{"formula": "monoclinic BaSr2V6O15", "sg": "#5", "xc": "PBE+U", "V/N [Å3/atom]": 13}
{"formula": "WMo3N4", "sg": "P-6m2", "xc": "PBE", "V/N [Å3/atom]": 10}